Crystal, Space group, Case, Functional, Remark, Result
triclinic ordered Hf₀.₅Zr₀.₅O₂, "P1̄, triclinic", "point defect Zn_Zr, alloy with ordered site occupancies", HSE06, this charge state isn't settled, "nearest-neighbour distance d_NN of Zn (neighbour: O), charge +2 1.95 angstrom; Zn off-site displacement, q = +2 0.82 angstrom; nearest-neighbour distance d_NN of Zn (neighbour: O), charge +1 2.01 angstrom; Zn off-site displacement, q = +1 0.54 angstrom; nearest-neighbour distance d_NN of Zn (neighbour: O), charge 0 2.00 angstrom; Zn off-site displacement, q = 0 0.30 angstrom"
t-ZrO₂, -, point defect Zn_Zr, r2SCAN, -, "nearest-neighbour distance d_NN of Zn (neighbour: O), charge +3 1.91 angstrom; Zn off-site displacement, q = +3 0.69 angstrom; nearest-neighbour distance d_NN of Zn (neighbour: O), charge 0 1.94 angstrom; Zn off-site displacement, q = 0 0.34 angstrom"
rutile TiO₂, "P4₂/mnm, tetragonal", point defect Znᵢ, HSE06, -, "nearest-neighbour distance d_NN of Zn (neighbour: O), charge +2 1.87 angstrom; nearest-neighbour distance d_NN of Zn (neighbour: O), charge +1 1.87 angstrom"
LiNbO3-type LiTaO₃, -, point defect Znᵢ, r2SCAN, -, "nearest-neighbour distance d_NN of Zn (neighbour: O), charge +1 1.99 angstrom"
wurtzite BeO, P63mc, interstitial Zn, r2SCAN, -, "nearest-neighbour distance d_NN of Zn (neighbour: O), charge 0 1.89 angstrom; nearest-neighbour distance d_NN of Zn (neighbour: O), charge -2 1.89 angstrom; nearest-neighbour distance d_NN of Zn (neighbour: O), charge -3 1.93 angstrom; nearest-neighbour distance d_NN of Zn (neighbour: O), charge -4 1.95 angstrom"
YAG (Y₃Al₅O₁₂), -, point defect Znᵢ, DD-RSH-CAM, -, "nearest-neighbour distance d_NN of Zn (neighbour: O), charge +2 1.82 angstrom; nearest-neighbour distance d_NN of Zn (neighbour: O), charge +1 1.84 angstrom; nearest-neighbour distance d_NN of Zn (neighbour: O), charge 0 1.95 angstrom"
tetragonal BaTiO3, P4mm, interstitial Zn, DD-RSH-CAM, the perfect host is probably unstable at 0 K, "nearest-neighbour distance d_NN of Zn (neighbour: O), charge +2 1.95 angstrom; nearest-neighbour distance d_NN of Zn (neighbour: O), charge +1 1.94 angstrom"
hafnon (HfSiO₄), -, point defect Znᵢ, DD-RSH-CAM, this charge state isn't settled, "nearest-neighbour distance d_NN of Zn (neighbour: O), charge +2 1.89 angstrom; nearest-neighbour distance d_NN of Zn (neighbour: O), charge 0 1.82 angstrom; nearest-neighbour distance d_NN of Zn (neighbour: O), charge -2 1.88 angstrom; nearest-neighbour distance d_NN of Zn (neighbour: O), charge -4 1.87 angstrom"
cubic Y2O3, Ia-3, "Zn on Y's site, on the 24d site with 6 O neighbours at a mean 2.28 Å", r2SCAN, -, "nearest-neighbour distance d_NN of Zn (neighbour: O), charge +2 2.02 angstrom; Zn off-site displacement, q = +2 0.58 angstrom; nearest-neighbour distance d_NN of Zn (neighbour: O), charge 0 2.00 angstrom; Zn off-site displacement, q = 0 0.23 angstrom; nearest-neighbour distance d_NN of Zn (neighbour: O), charge -3 2.05 angstrom; Zn off-site displacement, q = -3 1.32 angstrom"